DFT results

Nb on B's site in h-BN (P63/mmc) was studied in HSE06, where its nearest-neighbour distance dNN of Nb (neighbour: N), charge -1 equals 1.98 angstrom, its Nb off-site displacement, q = -1 equals 1.34 angstrom, its nearest-neighbour distance dNN of Nb (neighbour: N), charge -2 equals 2.03 angstrom and its Nb off-site displacement, q = -2 equals 1.42 angstrom.